Calculations on the (0001) face of ZrAg6F12 (space group #148) (3 F termination above 3 F and 3 Ag) with r²SCAN yield a specific surface energy of 0.23 J/m².
Calculations on the (0001) face of MnAg6F12 (space group #148) (3 F termination above 3 F and 3 Ag) with r²SCAN yield a specific surface energy of 0.23 J/m².
Calculations on the (010) surface of Ti4GaC2 (space group Cmcm) (ending in half a plane of Ti over Ti) with r²SCAN yield a specific surface energy of 2.71 J/m².
With r²SCAN, we obtain for the (10-12) surface of UCo4B (space group P6/mmm) (ending in Co over CoB) a specific surface energy of 2.33 J/m².
With r²SCAN, we obtain for the (001) face of L-Mg2NF (Mg termination above NF) a specific surface energy of 0.98 J/m².
Calculations on the (10-10) surface of YNiIn (space group P-62m) (ending in Y over Ni) with r²SCAN yield a specific surface energy of 1.49 J/m².
With r²SCAN, we obtain for the (110) face of CaScO4B (space group #62) (a half-occupied layer of O termination above B) a specific surface energy of 0.90 J/m².
With r²SCAN, we obtain for the (0001) face of Ta7BiO19 (space group #188) (a half-occupied layer of O termination above O) a specific surface energy of 1.59 J/m².
Calculations on the (100) face of Zr2ZnAg2F14 (space group #12) (F (out of AgF3) termination above AgF2 (out of AgF3) and Zr) with r²SCAN yield a specific surface energy of 0.42 J/m².
With r2SCAN+rVV10, we obtain for the (10-14) face of HfSrSb2 (space group #166) (Sb termination above SrHf) a specific surface energy of 0.63 J/m².
Calculations on the (10-12) face of Fe2BP3O12 (space group #176) (O termination above a half-occupied layer of O, a half-occupied layer of O, a half-occupied layer of O, P, P, Fe and 2 O) with r2SCAN+U yield a specific surface energy of 0.90 J/m².
With r²SCAN, we obtain for the (010) face of Cu2VO7P (space group #8) (Cu termination above 2 O) a specific surface energy of 0.71 J/m².
Calculations on the (210) surface of cubic antiperovskite Ca3GeO (space group Pm-3m) (ending in half a plane of CaGe over Ca2O) with r²SCAN yield a specific surface energy of 1.09 J/m².
Calculations on the (001) surface of Y2Si4CN6 (space group P21/c) (ending in half a plane of N over N) with r²SCAN yield a specific surface energy of 2.27 J/m².
Calculations on the (100) surface of Sr2NiScPO3 (space group P4/nmm) (ending in Sr2NiScPO3 over Sr2NiScPO3) with r²SCAN yield a specific surface energy of 0.91 J/m².
Calculations on the (121) face of AlY2Si2 (space group #71) (Y termination above Si) with r²SCAN yield a specific surface energy of 1.19 J/m².
Calculations on the (201) face of LaBa3Te4 (space group #65) (Te termination above Ba3LaTe2) with r2SCAN+rVV10 yield a specific surface energy of 0.43 J/m².
Calculations on the (110) surface of Ba2V2O7 (space group C2/m) (ending in O over O and Ba) with r²SCAN yield a specific surface energy of 0.51 J/m².
Calculations on the (100) face of WNb9O25 (space group #5) (a half-occupied layer of O termination above NbO) with r2SCAN+U yield a specific surface energy of 0.98 J/m².
With r2SCAN+rVV10, we obtain for the (100) face of CaN2H14B2 (space group #60) (2 H (out of 3 H) termination above H, HB (out of NH2B), NH (out of NH2B), H, H (out of 3 H) and Ca) a specific surface energy of 0.33 J/m².
With r²SCAN, we obtain for the (010) face of U2O2Cl5 (space group #65) (a half-occupied layer of Cl termination above 2 Cl) a specific surface energy of 0.12 J/m².
Calculations on the (101) surface of YbPd2Si2 (space group I4/mmm) (ending in half a plane of Yb over Pd) with r²SCAN yield a specific surface energy of 1.44 J/m².
With r²SCAN, we obtain for the (010) face of NiCrB3 (space group #63) (Ni termination above B) a specific surface energy of 1.97 J/m².
Calculations on the (110) face of Bi2GeO5 (space group #36) (O termination above Bi and Ge) with r²SCAN yield a specific surface energy of 0.93 J/m².